Simulation summary

| Crystal | System | Method | Remark | EV(doped) − EV(undoped) with the host cores aligned [eV] | Spectral weight retained by the valence band edge [%] | Cd character of the VBM [%] | Doping-induced conduction band edge shift (aligned at the host cores) [eV] | Bloch character retained by the conduction band edge [%] | Cd share of the CB edge [%] |
|---|---|---|---|---|---|---|---|---|---|
| AlP (F-43m) at a substitutional Cd doping level of 7.6×10²⁰ cm⁻³ (Al-site dopant fraction x = 3.12%) | neutral dopants on a regular lattice, r2SCAN cell of the dopant-free crystal, SOC off | HSE06 on r2SCAN geometries | not checked against measurements | 0.186 | 77 | 6.0 | 0.059 | 98 | 1.5 |